Crystal & Symmetry & Case & Method & Vacuum work function [eV] \\
\hline
CaN$_2$(100) surface & I4/mmm, No. 139 & 3.5 Å film & DFT-LDA & 3.19 \\